Simulation summary

Formula  Case  Theory  Remark  H_rel (298 K, separated reactants as zero) [kJ mol⁻¹]
the reactant complex of the gas-phase abstraction Ru(EtCp)(dmpd) + CH3 → Ru(cyclo[C(CH2CH2)CHCHCHCH])(dmpd) + CH4  doublet; dmpd: 2,4-dimethylpentadienyl  PBE0-D3(BJ)//ωB97X-D3(BJ)  not checked against measurements  -26.8